amorphous 3:1:1 indium-gallium-zinc oxide, In atom (bonded to 6 O; 2.91 Å from the defect) (the lower in coupling of 2 such) at interstitial H (charge +1; as a hydroxyl; nearest metals Ga at 2.4 Å, In at 2.6 Å, Ga at 2.6 Å, In at 2.9 Å and In at 2.9 Å) by HSE06 on r2SCAN geometries (remark: such values missed their lab check, which had only other elements; a learned potential made the glass) -> ¹¹⁵In NQCC (C_Q) -298 MHz
monoclinic HfO2 [#14], Ba_Hf–Ta_Hf center, charge 0, spin 1/2, about C1 symmetry, nucleus: Hf with 7 O at 2.03 to 2.23 Å, 2.16 Å from the atom with the most spin by DD-PBE0 on HSE06 geometries (remark: this charge is never the stable one; the isotropic part lacks core polarization) -> Hf-177 isotropic HFCC -9.49 MHz, dipolar ¹⁷⁷Hf hyperfine coupling constant T (A∥ = a_iso + 2T) -0.52 MHz
zinc-blende SZn [#216], H_i–H_i center, charge 0, D2d symmetry, atom: one of the defect's two H, with 1 H as neighbours by r²SCAN -> Einstein frequency along the stiffest axis (all other atoms fixed) 3049 1/cm, Einstein wavenumber along the intermediate principal axis (all other atoms fixed) 703 1/cm, lowest vibrational wavenumber from the single-atom partial Hessian (all other atoms frozen) 387 1/cm
zinc-blende InP [#216], Se_P–H_i center, C3v-symmetric defect, net charge 0 by HSE06 at r2SCAN's lattice -> bond length r(H–In) at the defect centre (64-site cell, one-point Brillouin-zone sampling) 1.879 angstrom